Simulation summary

ordered ScSi1.5Ge0.5 in Pm by DFT-PBEsol (remark: doubtful: it relaxed to a cell whose proportions differ from the given one's by over 8%) → mean atomic volume 16.6 Å^3/atom
Zr2NiRu in Pmc21 by DFT-HSE06 → calculated band gap 0.00 eV
MnFeNi4Ga2 in P4/mmm, +1% strain applied along the [001] axis by DFT-PBEsol → magnetization M 0.91 μB/atom
Sb4SSeTe4, nanosheet, uniaxial strain εxx = -2%, x ∥ shortest lattice vector by revTPSS (remark: doubtful) → CBM depth below vacuum 4.08 eV
CaNi2As2 in P4/nmm by DFT-r2SCAN (remark: doubtful: the k-mesh, or the interpolation on it, may be too coarse) → density of states within about 0.2 eV of the Fermi energy 0.592 states/eV per atom
Ba2Zn2PSbO in Cm by SevenNet-0+D3(BJ) (machine-learned potential) (remark: doubtful: it relaxed to a cell whose proportions differ from the given one's by over 8%) → lowest zone-center optical phonon frequency (negative if imaginary) 38.70 cm-1
MgHg2Te3 in Cc by DFT-HSE06 → formation energy per atom -0.52 eV atom⁻¹
Mg3Y3RhAgAu in P-6 by DFT-HSE06 → density of states within about 0.2 eV of the Fermi energy 0.652 states/eV per atom